Calculated properties

crystal, space group, case, method, remark, result
MnCo₃PbSn₃, R3, -, PBEsol, -, net moment 0.33 μB per atom
TlNaI₂, P4/mmm, -, r2SCAN, -, calculated band gap 2.27 eV
W2SeTe3, P-3m1, -, rVV10, -, bulk modulus 43 GPa
Cd2I3Cl, R-3m, -0.8% biaxial strain in the (0001) plane, vdW-DF-cx, -, "energy relative to the unstrained cell 0.733 meV/atom; mean in-plane stress, positive in tension -0.456 GPa"
Sc2InAl2N5, R-3m, -3.6% biaxial strain in the (11-20) plane, PBE, -, "hole mass (harmonic mean over directions) 0.629 m_e; energy relative to the unstrained cell 43.36 meV/atom; mean in-plane stress, positive in tension -18.98 GPa"
MnFePt, Fmm2, "ε_[001] = -3%, uniaxial", PBE, doubtful, energy relative to the unstrained cell 5.526 meV/atom
HfZrO₄, Pc, "ε_[001] = -2.4%, uniaxial", HSE06, -, calculated band gap 5.58 eV
SnGe₃S₂Se₂, -, 2D form, PBE, -, energy of formation -0.26 eV per atom
CoPtNi₂Al₄, I4/mmm, under biaxial strain of -1% in the (001) plane, PBE, -, "density of states within about 0.2 eV of the Fermi level 0.512 states/eV per atom; spin polarisation near the Fermi level -23.50 %; largest spin moment on one atom 0.841 μB; energy relative to the unstrained cell 1.403 meV/atom; mean in-plane stress, positive in tension -1.458 GPa"
Zn₂STe, P3m1, "under biaxial strain of -2.25% in the (11-20) plane, other dimensions fixed", PET-OMat-S (machine-learned potential), -, lowest optical phonon at the zone centre (negative if imaginary) 41.66 cm⁻¹
MoNbAg₂Al₄, Pmm2, under biaxial strain of -2.4% in the (100) plane, PBE, -, density of states within about 0.2 eV of the Fermi level 0.615 states/eV per atom
Sr₃CuVO₆, R-3c, -, PBE+U, -, volume 13.7 Å³ per atom
SiO2, P6222, +1.2% shear strain between [0001] and [11-20], PBEsol, -, mean distance to the nearest neighbour 1.617 Å; shortest distance from Si to its first shell of neighbours 1.617 Å; longest distance from Si to its first shell of neighbours 1.618 Å
HfZrTiSiO8, P2, "+2% biaxial strain in the (100) plane, other dimensions held", r2SCAN, -, mean distance to the nearest neighbour 1.905 Å; shortest distance from O to its first shell of neighbours 1.820 Å; longest distance from O to its first shell of neighbours 2.379 Å
WTiSe₂Te₂, P-6m2, under biaxial strain of +1% in the (0001) plane, rev-vdW-DF2, -, strain normal to the (0001) plane -0.643 %
Li₃TiAl₂O₆, C2/m, -, LDA+U, -, largest spin moment on one atom 0.743 μB
Mg₂AgLi, Fm-3m, pressure: 8 GPa, PET-OMAD-S (machine-learned potential), -, volume 15.8 Å³ per atom
ScGaN₂, I4₁/amd, -, PBEsol, -, density 5.670 g/cm³; mean distance to the nearest neighbour 2.065 Å; lattice constant a 4.461 Å; lattice constant c 8.398 Å; mean distance from the Ga site to its 6 nearest neighbours 2.165 Å
Sn₂Ge₅Si₅, P3m1, -, PBE, -, energy of formation 0.09 eV per atom
ScZnAlO4, R3m, -1.2% biaxial strain in the (0001) plane, PET-OMat-S (machine-learned potential), -, "energy relative to the unstrained cell 3.001 meV/atom; mean in-plane stress, positive in tension -3.667 GPa"
PtCoAl₄, I422, -, RPBE, -, density of states within about 0.2 eV of the Fermi level 0.577 states/eV per atom; shear modulus (Hill average) 36.58 GPa; Young's modulus (Hill average) 99.40 GPa; elastic constant C11 158.1 GPa; elastic constant C12 136.4 GPa; elastic constant C13 67.60 GPa
MoMn₃Ge₄, R3, -, MACE-MPA-0 (machine-learned potential), -, shear modulus (Hill average) 67.30 GPa; Young's modulus (Hill average) 165.9 GPa; elastic constant C11 194.0 GPa; elastic constant C12 67.93 GPa; elastic constant C13 56.11 GPa; elastic constant C33 183.7 GPa
BiSb₃Te₆, -, 2D form, AM05, -, electron affinity 4.19 eV
WMoS2Se2, -, sheet, PBE, -, ionization potential 5.47 eV